formula  case  theory  remark  K_VRH [GPa]  polycrystalline shear modulus in the Hill approximation [GPa]
polar orthorhombic (Pca21) Hf₀.₅Zr₀.₅O₂ with Dy on 6.25% of the cation sites and compensating vacancies on 1.56% of the O sites  stress-free, one quasi-random Hf15Zr15Dy2O63 cell  DFT (LDA)  not checked against measurements  224  105